Computed values

## model SiOCH: methylated a-SiO₂, 2.8 Si-CH₃ nm⁻², 1.4 OH nm⁻², ethanol adsorbed, 1.45 nm² cell
transition-state theory on optB88-vdW//r2SCAN+rVV10 results
remark: not checked against measurements; one patch of a glass that a learned potential made; the slab may have a lower form
Arrhenius Ea for molecular desorption at 250 °C: 0.75 eV
lg(k_des/s⁻¹), molecular desorption, T = 150 °C: 7.6
lg(k_des/s⁻¹), molecular desorption, T = 250 °C: 9.3
lg(k_des/s⁻¹), molecular desorption, T = 350 °C: 10.4
lg(k_des/s⁻¹), molecular desorption, T = 450 °C: 11.2

## a-Si₃N₄ slab terminated by NH₂ (4.3 nm⁻²) and NH (4.3 nm⁻²), reaction [C2F3O2]* + Ru(tmm)(CO)3 → [C2F3O2]Ru(tmm)(CO)2* + CO (Ru(tmm)(CO)3 = tricarbonyl(trimethylenemethane)ruthenium) at a full inhibitor layer of CF3COOH (bound by CF3COOH + NH2* → C2O2F3* + NH3; 3.4 per nm²), 1.16 nm² cell, gas at 10 Pa
transition-state theory on optB88-vdW//r2SCAN+rVV10 results
remark: not checked against measurements; an unconfirmed saddle; its edge-sharing tetrahedra may be unusually reactive; one patch of a glass that a learned potential made; the slab has a lower form; with estimated vibrations
log10 of the net rate per site in s⁻¹ at 150 °C, ignoring competing reactions: -12.4
log10 of the net rate per site in s⁻¹ at 250 °C, ignoring competing reactions: -10.1
log10 of the net rate per site in s⁻¹ at 350 °C, ignoring competing reactions: -8.5

## gaseous MoO2F⁻, singlet, anion of: fluorodioxomolybdenum
B2GP-PLYP-D3(BJ)//ωB97X-D3(BJ) results
Eel(S = 1) − Eel(S = 0): 0.24 eV

## the gas-phase dissociative electron attachment e⁻ + Mo(Me-amd) → Mo⁻ + Me-amd, Me-amd: N,N'-dimethylacetamidinato
r2SCAN-D4//ωB97X-D3(BJ) results
remark: not checked against measurements
thermochemical reaction threshold ΔE(0 K): 2.16 eV

## Cu_Co defect 0.9 Å beneath the Co/Si-terminated (100) surface of CoSi
BEEF-vdW on rescaled rev-vdW-DF2 geometries results
remark: the same calculation in rev-vdW-DF2 missed its lab check on pure metals; the clean slab may be magnetic
Cu-for-Co substitutional energy E_subst (reference states: pure solid Cu, pure ferromagnetic solid Co): 0.91 eV

## indium gallium zinc oxide (#160), gadolinium-on-gallium substitution
r2SCAN with HSE06 band edges results
sole stable charge state: 0.00 e

## the gas-phase reaction CHCCHCCF2 → CHCCHCCF + F
a collision-limit estimate on r2SCAN-D4//PBE0-D3(BJ) with Lindemann falloff results
remark: not checked against measurements
upper-limit log10 k (k in s⁻¹) at 300 °C with 100 Pa of N₂ as bath gas: -22.7

## amorphous In-Zn-O with In:Zn = 1:2, O atom (neighbours Zn at 1.90 Å (which has 4 O), In at 2.06 Å (5 O), In at 2.10 Å (5 O); H at 2.24 Å; 2.24 Å from the defect) at interstitial H (charge 0; as H on metal; nearest metals Zn at 2.2 Å, In at 2.5 Å, In at 2.6 Å, In at 2.9 Å and Zn at 3.0 Å)
LAK on r2SCAN geometries results
remark: a learned potential made the glass; the structure isn't a minimum in HSE06; this form is never the stable one in HSE06
¹⁷O isotropic hyperfine coupling constant: -62.7 MHz
oxygen-17 principal hyperfine parameter A of smallest magnitude: -47.6 MHz
intermediate-magnitude principal value of the ¹⁷O hyperfine tensor: -48.3 MHz
largest-magnitude principal component of the oxygen-17 hyperfine interaction: -92.3 MHz